Computed values

crystal, symmetry, system, functional, remark, solution energy (without zero-point energy) [eV], solution energy (with zero-point energy from r2SCAN) [eV]
orthorhombic NiSi, #62, "S_i, most stable site, S takes a site of Ni and pushes that atom out, S next to 2 Ni and 4 Si, host Ni displaced off the lattice sites, S taken from H2S with release of H2", r²SCAN+rVV10 on rescaled r²SCAN geometries, not checked against measurements, 3.63, 3.55